Simulation summary

DFT (r2SCAN) predicts that Sr2HfZrO6 [Cm] has an average distance between Hf and its 6 nearest neighbours of 2.112 Å. r²SCAN+rVV10 predicts that Hf<sub>4</sub>SSe<sub>5</sub>Te<sub>2</sub> [#6] has an average distance between Hf and its 6 nearest neighbours of 2.725 Å.